Y2PtIn (space group P4/mmm) by DFT-HSE06 (remark: doubtful: it includes the strain energy of another functional's geometry) -> heat of formation -0.98 eV atom⁻¹
Hf3CN2 (space group Immm) by r2SCAN+SOC (remark: doubtful: it includes the strain energy of another functional's geometry) -> heat of formation -1.70 eV atom⁻¹
Sc6AlFeO2 (space group Fm-3m) by DFT-PBEsol -> heat of formation -1.36 eV atom⁻¹
Zn4SeTe3 (space group R3m) by DFT-HSE06 -> heat of formation -0.66 eV atom⁻¹
La2AgCuSi2 (space group P-6m2) by vdW-DF3-opt2 -> heat of formation -0.59 eV atom⁻¹
HfRuNiZn (space group Pmmm) by DFT-r2SCAN -> heat of formation -0.46 eV atom⁻¹
Al2SnTe (space group I-42d) by GAM -> heat of formation 0.49 eV atom⁻¹
Si7C5 (space group P31m) by DFT-r2SCAN -> heat of formation -0.08 eV atom⁻¹
Mo8CuAg (space group P-1) by DFT-HSE06 -> heat of formation 0.39 eV atom⁻¹
Al5P2As3 (space group I-4m2) by DFT-r2SCAN -> heat of formation -0.67 eV atom⁻¹
In4Al2AsPSb4 (space group C2) by DFT-PBEsol -> heat of formation -0.12 eV atom⁻¹
HfSn2GeO8 (space group Cmm2) by revTPSS (remark: doubtful: it includes the strain energy of another functional's geometry) -> heat of formation -2.16 eV atom⁻¹
Hf3WC4 (space group Pm-3m) by DFT-HSE06 (remark: doubtful: it includes the strain energy of another functional's geometry) -> heat of formation -0.76 eV atom⁻¹
GeZr4S3Se7 (space group P3m1) by r2SCAN+rVV10 -> heat of formation -1.38 eV atom⁻¹
Sc5YN6 (space group P2/m) by MACE-MPA-0 (machine-learned potential) -> heat of formation -1.89 eV atom⁻¹
Hf2BSe (space group R3m) by TM -> heat of formation -1.08 eV atom⁻¹
V6PtIn (space group Pm-3) by DFT (LDA) -> heat of formation -0.17 eV atom⁻¹
Rb6H4IBr (space group C2/m) by optB88-vdW -> heat of formation -0.95 eV atom⁻¹
La3Au3Bi2SbH3 (space group R3) by PBEsol+D3 -> heat of formation -0.71 eV atom⁻¹
Na2AlGaTe4 (space group I-42m) by vdW-DF-C09 -> heat of formation -0.67 eV atom⁻¹
Sr3BaS4 (space group Pm-3m) by r2SCAN+D4+SOC -> heat of formation -2.49 eV atom⁻¹
CdZn3W4Se16 (space group P2) by DFT (LDA) (remark: doubtful: it includes the strain energy of another functional's geometry) -> heat of formation -0.19 eV atom⁻¹
Ca3YAl8 (space group P3m1) by r2SCAN+SOC -> heat of formation -0.40 eV atom⁻¹
Mn3Al2Sn (space group P-3m1) by DFT-HSE06 (remark: doubtful: it relaxed to a cell whose proportions differ from the given one's by over 8%) -> heat of formation 0.06 eV atom⁻¹